Calculated properties

Compound; Case; Theory; Remark; log10 of the ratio of the uptake rate on bare Si to that on Si3N4 at 400 °C; log10 of the ratio of the uptake rate on bare Si to that on Si3N4 at 500 °C; log10 of the ratio of the uptake rate on bare Si to that on Si3N4 at 600 °C
bare Si(100), with buckled dimers (p(2×2)) versus amorphous Si3N4 with 4.3 NH2 and 4.3 NH per nm²; initial uptake of SiH3Cl with no inhibitor, precursor partial pressure 10 Pa; transition-state theory on HSE06-D3(BJ)//r2SCAN+rVV10 (no better than guessing on published processes); "r2SCAN+rVV10 missed its lab check on sticking probabilities; first steps on ideal surfaces, not a film's selectivity; one patch of a glass that a learned potential made; the slab has a lower form; this approach missed its lab check on selectivity"; 1.5; 1.3; 0.7